Computed values

Mg2ZnO3 (space group P-6m2, no. 187), gallium-on-zinc substitution, 1-in-6 replacement
functional: DFT-r2SCAN
lattice constant a: 3.485 Å
lattice constant c: 12.76 Å
mean distance from the doped site to its 5 nearest neighbours: 1.975 Å
change in volume per atom: 0.867 %

Cd2SeTe (space group P-4m2, no. 115)
functional: DFT (LDA)
lattice constant a: 4.409 Å
lattice constant c: 6.202 Å

WZ AlAs, silicon-on-arsenic substitution, 1-in-24 replacement
functional: DFT-r2SCAN
lattice constant a: 4.006 Å
lattice constant c: 6.595 Å
mean distance from the doped site to its 4 nearest neighbours: 2.424 Å
change in volume per atom: 0.154 %

GeSi2N4 (space group I-42d)
functional: DFT-PBEsol
lattice constant a: 6.566 Å
lattice constant c: 6.655 Å
density: 4.279 g/cm³
mean distance to the nearest neighbour: 1.764 Å
mean distance from Ge to its 4 nearest neighbours: 1.860 Å

HgZnSeTe (space group Pmm2, no. 25), arsenic-on-tellurium substitution, 1-in-8 replacement
functional: DFT-PBE
remark: doubtful
lattice constant a: 4.283 Å
lattice constant c: 6.273 Å

CdHgZn2Se2Te2 (space group Pm, no. 6), antimony-on-zinc substitution (site 1 of 2), 12.5% Sb substitution
functional: DFT-PBEsol
lattice constant a: 7.502 Å
lattice constant b: 4.354 Å
lattice constant c: 7.557 Å
mean distance from the doped site to its 4 nearest neighbours: 2.928 Å
change in volume per atom: 3.522 %

CoAg2Sn2 (space group P-6m2, no. 187)
functional: DFT-PBEsol
lattice constant a: 4.417 Å
lattice constant c: 5.419 Å
density: 9.287 g/cm³
mean distance to the nearest neighbour: 2.638 Å
shortest distance between two atoms: 2.550 Å

Ni4GeSi3 (space group Amm2, no. 38), aluminum-on-silicon substitution (6-fold site), 16.7% Al substitution
functional: DFT-r2SCAN
lattice constant a: 3.296 Å
lattice constant b: 6.042 Å
lattice constant c: 9.493 Å
mean distance from the doped site to its 6 nearest neighbours: 2.404 Å
change in volume per atom: 0.364 %